{"compound": "ScPt2Si2", "space_group": "I4/mmm", "method": "WC", "density of states N(E) averaged over approximately E_F ± 0.2 eV [states/eV per atom]": 0.616}
{"compound": "Lu4Ir2AgAuC2", "space_group": "I4/mmm", "system": "+3.38% shear strain between [100] and [001]", "method": "PBEsol", "density of states N(E) averaged over approximately E_F ± 0.2 eV [states/eV per atom]": 0.276, "total energy per atom referenced to zero strain [meV/atom]": 3.046, "σ_shear [GPa]": 1.648}
{"compound": "SnTiGe2Te2", "space_group": "P4mm", "system": "+2.4% uniaxial strain along [001]", "method": "WC", "density of states N(E) averaged over approximately E_F ± 0.2 eV [states/eV per atom]": 0.449}
{"compound": "SrCaLa2Pt", "space_group": "P4/mmm, No. 123", "method": "r2SCAN+SOC", "density of states N(E) averaged over approximately E_F ± 0.2 eV [states/eV per atom]": 1.030}
{"compound": "W2GaC", "space_group": "P63/mmc, No. 194", "system": "pressurized to 1.5 GPa", "method": "HSE06", "density of states N(E) averaged over approximately E_F ± 0.2 eV [states/eV per atom]": 0.418}
{"compound": "Ta2Mo2CN3", "space_group": "Pmm2, No. 25", "method": "HSE06", "density of states N(E) averaged over approximately E_F ± 0.2 eV [states/eV per atom]": 0.306}
{"compound": "NbWSiC3", "space_group": "P3m1, No. 156", "system": "(10-10) biaxial strain, ε_∥ = +1.6%, ε_⊥ = 0", "method": "HSE06", "density of states N(E) averaged over approximately E_F ± 0.2 eV [states/eV per atom]": 0.286, "total energy per atom referenced to zero strain [meV/atom]": 11.07, "mean in-plane stress σ_∥ (positive = tensile) [GPa]": 8.687}
{"compound": "Mo2SSeTe2", "space_group": "Pm, No. 6", "method": "rSCAN", "density of states N(E) averaged over approximately E_F ± 0.2 eV [states/eV per atom]": 0.223}
{"compound": "TiIrGe", "space_group": "P-6m2, No. 187", "system": "uniaxial strain ε = -0.75% along [0001]", "method": "WC", "density of states N(E) averaged over approximately E_F ± 0.2 eV [states/eV per atom]": 0.655, "average v_F [10⁵ m/s]": 4.303}
{"compound": "Rh2Fe3", "space_group": "I4/mmm, No. 139", "method": "HSE06", "density of states N(E) averaged over approximately E_F ± 0.2 eV [states/eV per atom]": 0.294, "spin polarization around the Fermi energy [%]": -35.65, "maximum local spin moment [Bohr magnetons]": 3.696}
{"compound": "LaNiGa", "space_group": "C2/m", "method": "LDA", "density of states N(E) averaged over approximately E_F ± 0.2 eV [states/eV per atom]": 0.721}
{"compound": "Pt3Cu5", "space_group": "R-3m, No. 166", "method": "optB88-vdW", "remark": "doubtful", "density of states N(E) averaged over approximately E_F ± 0.2 eV [states/eV per atom]": 0.456}
{"compound": "VS", "space_group": "P-6m2", "method": "rSCAN", "density of states N(E) averaged over approximately E_F ± 0.2 eV [states/eV per atom]": 0.738, "average v_F [10⁵ m/s]": 3.533}
{"compound": "monoclinic WP2", "system": "uniaxial strain ε = +3% along [100]", "method": "HSEsol", "density of states N(E) averaged over approximately E_F ± 0.2 eV [states/eV per atom]": 0.175, "total energy per atom referenced to zero strain [meV/atom]": 16.76, "tension-positive uniaxial stress [GPa]": 12.24}
{"compound": "TiNbGaC", "space_group": "P-3m1, No. 164", "method": "HSE06", "density of states N(E) averaged over approximately E_F ± 0.2 eV [states/eV per atom]": 0.262}
{"compound": "NbW", "space_group": "Cmme, No. 67", "method": "HSE06", "density of states N(E) averaged over approximately E_F ± 0.2 eV [states/eV per atom]": 0.573, "average v_F [10⁵ m/s]": 6.464}
{"compound": "V4SnN2O", "space_group": "P-6m2, No. 187", "method": "HSE06", "density of states N(E) averaged over approximately E_F ± 0.2 eV [states/eV per atom]": 0.546}
{"compound": "FeB-type HfSi", "space_group": "Pnma", "method": "r2SCAN-L", "density of states N(E) averaged over approximately E_F ± 0.2 eV [states/eV per atom]": 0.218}
{"compound": "YTa2Ru3", "space_group": "P4/mmm, No. 123", "method": "PBEsol+SOC", "density of states N(E) averaged over approximately E_F ± 0.2 eV [states/eV per atom]": 0.740}
{"compound": "TaAlCo4", "space_group": "F-43m, No. 216", "system": "in the TaNiCo4 lattice", "method": "HSE06", "density of states N(E) averaged over approximately E_F ± 0.2 eV [states/eV per atom]": 0.594}
{"compound": "RhPdCuAl", "space_group": "F-43m, No. 216", "system": "pressurized to 12 GPa", "method": "optB88-vdW", "density of states N(E) averaged over approximately E_F ± 0.2 eV [states/eV per atom]": 0.249, "average v_F [10⁵ m/s]": 6.905}
{"compound": "MgMnSi", "space_group": "P4/nmm, No. 129", "method": "r2SCAN+D3(BJ)", "remark": "not the ground state", "density of states N(E) averaged over approximately E_F ± 0.2 eV [states/eV per atom]": 0.503, "spin polarization around the Fermi energy [%]": -26.66, "maximum local spin moment [Bohr magnetons]": 2.545}
{"compound": "ordered TaW0.5Mo1.5", "space_group": "P4/mmm, No. 123", "method": "r2SCAN", "density of states N(E) averaged over approximately E_F ± 0.2 eV [states/eV per atom]": 0.445, "directionally averaged bare plasma frequency [eV]": 7.043, "intraband plasma frequency ω_p (E ∥ ab) [eV]": 7.170, "ω_p ∥ c [eV]": 6.781, "product of resistivity and electron mean free path, averaged over directions [10⁻¹⁶ Ω m²]": 8.628, "basal-plane ρλ [10⁻¹⁶ Ω m²]": 8.452}
{"compound": "LaAlSi", "space_group": "P-6m2, No. 187", "system": "in the LaAlGe lattice", "method": "MS1", "density of states N(E) averaged over approximately E_F ± 0.2 eV [states/eV per atom]": 0.202}